AuGe2Te2 [C2/c] | r2SCAN+rVV10 | elastic constant (C46): 4.1 GPa
C14H8Cl2N4 [P21/c] | r2SCAN+rVV10 shifted to the HSE06 gap | onset of direct absorption at 1 per μm: 2.95 eV | calculated onset above band gap: 0.00 eV | onset of direct absorption at 10 per μm: 3.85 eV | direct absorption at 589 nm: 0.00 per μm | efficiency of an ideal solar cell 0.5 μm thick by direct absorption: 3.3 %
Hf2Rh5Sb [Pbam] | DFT (r2SCAN) | formation energy: -0.92 eV per atom
Rb2GaBS4 [Fddd] | r2SCAN+rVV10 | nearest neighbours (B–S): 1.97 Å | nearest neighbours (Ga–S): 2.26 Å | nearest neighbours (Rb–S): 3.38 Å